Simulation summary

r²SCAN+D3(BJ) run on Ru₃NbSi₂ (P4/mmm), substitutional Ta impurity at the Nb site, 1 in every 4 substituted finished: substitution energy = -0.1 eV
DFT-r2SCAN run on Sn₄PtIr (P4/mmm), (1 0 1) surface, thickness t = 14.8 Å finished: workfunction = 4.4 eV
PET-OMat-S (machine-learned potential) run on Sn₄Pb₂S₃Se₃ (P2/m), (1 1 0) surface, thickness t = 3.6 Å finished: specific surface energy = 0.3 J/m2
HISS run on BaCuBi (I41md), (110) surface, 5.0 Å film finished: computed E_gap = 0.8 eV
N12 run on Li₄SSe (P4/mmm), neutral S vacancy, simulation box of 48 atoms finished: computed largest spacing between adjacent energy levels near the Fermi level = 1.548 eV, computed occupied-unoccupied gap = 1.171 eV
DFT-HSE06 run on Ga₄Zn₇Ag (P3̄m1), neutral Ga vacancy (site 2 of 2), simulation box of 48 atoms finished: density of electronic states g(E) within roughly 0.4 eV on either side of the Fermi level = 0.275 states/eV per atom
mBEEF run on GeAs₂Te₄ (R3̄m), substitutional Au impurity at the Ge site, 1 in every 4 substituted finished: computed occupied-unoccupied gap = 0.000 eV
HSEsol run on BeK₂O₂ (P2₁/c), (0 1 0) surface, thickness t = 11.5 Å finished: computed E_gap = 3.2 eV
rMGGAC run on CoNi2Ir (P4/mmm) finished: net magnetic moment μ = 1.2 μB per atom
MGGAC run on HfTiV2N4 (R3m), (11-20) surface, 6.0 Å film finished: workfunction = 3.4 eV
SevenNet-l3i5 (machine-learned potential) run on PdCoV₂ (P4/mmm) (remark: without LO-TO splitting) finished: highest-frequency Γ mode without LO–TO splitting = 234 1/cm
DFT-r2SCAN run on Cu2HgSnS2Te2 (Fmm2) finished: density of electronic states g(E) within roughly 0.4 eV on either side of the Fermi level = 0.156 states/eV per atom